The band of the O-H stretch of weakly hydrogen-bonded OH bonded to Si (mixed with the O-H stretch of OH bonded to Si; the higher in wavenumber of 2 such; one mode per cell) at the reacting site after the step O-SiMe3* + AlMe3 → O-AlMe2* + SiMe4 (earlier: SiMe3(NMe2) binds at O-H and loses NMe2 as HNMe2) on α-cristobalite SiO2(101) surface with 4.9 single silanol groups per nm² (computational cell 1.6 nm² in area) was studied in DFT-PBEsol (remark: not checked against measurements; the product may have lower forms), where its infrared intensity I⊥ (per cell, field perpendicular to the surface plane) equals 0.6 km/mol.
Within r2SCAN+rVV10, the band of the Si-H stretch of SiH3 bonded to Si (one mode per cell) at the reacting site after the step Si2H6(g) → Si2H5* + H* (at two neighbouring top atoms (bare Si and bare Si)) on Si(111) surface with all other sites capped by H (computational cell 1.2 nm² in area) (remark: not checked against measurements; the product may have lower forms) is found to have an infrared intensity I⊥ (per cell, field perpendicular to the surface plane) of 13 km/mol.